{"compound": "cyclohexa-1,3-diene on the Rh(100) surface", "system": "1.16 nm² cell, chd: 1,3-cyclohexadiene", "method": "r²SCAN+rVV10//rev-vdW-DF2", "remark": "not checked against measurements", "mean adsorption energy per adsorbate (negative if bound) (0.9 per nm²) [eV]": -3.12, "mean adsorption energy per adsorbate (negative if bound) (1.7 per nm²) [eV]": -3.02, "mean adsorption energy per adsorbate (negative if bound) (3.4 per nm²) [eV]": -2.38}